According to BLYP, CuH₂InO₂ (space group P-4m2) (P = 8 GPa) has a mean density of states in a window of roughly ±0.2 eV centred on E_F of 0.104 states/eV per atom.
At the WC level, CuNb (space group R-3m) shows a mean density of states in a window of roughly ±0.2 eV centred on E_F of 0.838 states/eV per atom and an avg. Fermi velocity v_F of 5.435 10⁵ m/s.
At the PBE+D3(BJ) level, Se₃Sn₂Te (space group P3m1) (at the lattice parameters of Mo₂Se₃Te) shows a mean density of states in a window of roughly ±0.2 eV centred on E_F of 0.556 states/eV per atom.
According to LDA, Co₃PtSi₄ (space group R3) has a mean density of states in a window of roughly ±0.2 eV centred on E_F of 0.427 states/eV per atom.
According to PBEsol, Fe2Co2Ni (space group R3m) (on the lattice of Fe2Co2Pt) has a mean density of states in a window of roughly ±0.2 eV centred on E_F of 1.092 states/eV per atom, a near-E_F spin polarization of -70.16 % and a largest atomic spin magnetic moment of 2.633 Bohr magnetons.
At the PBE level, a free-standing 2D crystal of niobium(IV) telluride (ε_biax = +2.4% in plane) shows a mean density of states in a window of roughly ±0.2 eV centred on E_F of 1.034 states/eV per atom, an elastic strain energy of 11.56 meV/atom and an average in-plane stress (tensile positive) of 1.896 N/m.
At the PBEsol level, BiNiO3 (space group R3c) (-0.8% biaxial strain in the (0001) plane) shows a mean density of states in a window of roughly ±0.2 eV centred on E_F of 0.477 states/eV per atom, an elastic strain energy of 1.478 meV/atom and a mean in-plane stress σ_∥ (positive = tensile) of -2.447 GPa.
According to MS2, HfV (space group P-6m2) has a mean density of states in a window of roughly ±0.2 eV centred on E_F of 0.732 states/eV per atom, an avg. Fermi velocity v_F of 2.923 10⁵ m/s, a near-E_F spin polarization of 11.36 % and a largest atomic spin magnetic moment of 1.323 Bohr magnetons.
At the PBEsol level, a free-standing 2D crystal of ClFe₂P (remark: doubtful: the cell's symmetry or starting geometry may have kept it from a lower structure) shows a mean density of states in a window of roughly ±0.2 eV centred on E_F of 0.767 states/eV per atom.
At the optB88-vdW level, TaTi2VSi4 (space group Pmm2) shows a mean density of states in a window of roughly ±0.2 eV centred on E_F of 0.617 states/eV per atom.
At the PBE level, Tl4AsF (space group R-3m) (+2% uniaxial strain along [11-20]) (remark: doubtful) shows a mean density of states in a window of roughly ±0.2 eV centred on E_F of 0.374 states/eV per atom.
At the PBE+D3(BJ) level, GaSbTe₃ (space group R3m) shows a mean density of states in a window of roughly ±0.2 eV centred on E_F of 0.328 states/eV per atom, a directionally averaged bare plasma frequency of 3.346 eV, a Drude ħω_p (c-axis component) of 3.463 eV, a direction-averaged ρλ of 29.60 10⁻¹⁶ Ω m², an in-plane ρ_0 × λ (⊥ c) of 29.86 10⁻¹⁶ Ω m² and a product of resistivity and electron mean free path along the c direction of 29.09 10⁻¹⁶ Ω m².
According to MS2, HfVMoSi6 (space group P2) has a mean density of states in a window of roughly ±0.2 eV centred on E_F of 0.333 states/eV per atom.
According to r2SCAN+D3(BJ), Cu₂PbS₄Zn (space group I-4) (remark: doubtful) has a mean density of states in a window of roughly ±0.2 eV centred on E_F of 0.212 states/eV per atom.
According to LAK, Au2AgSn (space group P-6m2) (+2% biaxial strain in the (0001) plane, other dimensions held) has a mean density of states in a window of roughly ±0.2 eV centred on E_F of 0.495 states/eV per atom.
At the r²SCAN level, FeNi₆Pt (space group P4/mmm) shows a mean density of states in a window of roughly ±0.2 eV centred on E_F of 1.105 states/eV per atom, a near-E_F spin polarization of -70.53 % and a largest atomic spin magnetic moment of 3.317 Bohr magnetons.
According to PBEsol, Fe5Co2Pt2Ni (space group P4/mmm) (+1% uniaxial strain along [110]) has a mean density of states in a window of roughly ±0.2 eV centred on E_F of 0.815 states/eV per atom, a near-E_F spin polarization of -55.22 %, a largest atomic spin magnetic moment of 2.756 Bohr magnetons, an elastic strain energy of 0.629 meV/atom and a tension-positive uniaxial stress of 1.966 GPa.
At the WC level, TiHfCN (space group P4/mmm) (-0.8% biaxial strain in the (100) plane) shows a mean density of states in a window of roughly ±0.2 eV centred on E_F of 0.305 states/eV per atom and an avg. Fermi velocity v_F of 6.517 10⁵ m/s.
At the PW91 level, C₂HfZr (space group P4/mmm) (-1.2% uniaxial strain parallel to [001]) shows a mean density of states in a window of roughly ±0.2 eV centred on E_F of 0.139 states/eV per atom.
According to WC, a free-standing 2D crystal of Re₂S₃Se has a mean density of states in a window of roughly ±0.2 eV centred on E_F of 0.249 states/eV per atom.
At the AM05 level, AgCoSn₂ (space group Pmn2₁) (at the lattice parameters of CoAgGe₂) shows a mean density of states in a window of roughly ±0.2 eV centred on E_F of 0.329 states/eV per atom.
At the LDA level, Ag₆AlPb (space group Pmm2) shows a mean density of states in a window of roughly ±0.2 eV centred on E_F of 0.272 states/eV per atom.
According to PBE, AsGa₂Sb (space group R3m) (remark: doubtful) has a mean density of states in a window of roughly ±0.2 eV centred on E_F of 0.025 states/eV per atom.
According to PBE+U, rocksalt europous oxide (+1% uniaxial strain parallel to [111]) (remark: doubtful: the result may owe much to the strain of another method's geometry) has a mean density of states in a window of roughly ±0.2 eV centred on E_F of 0.129 states/eV per atom and a near-E_F spin polarization of 99.84 %.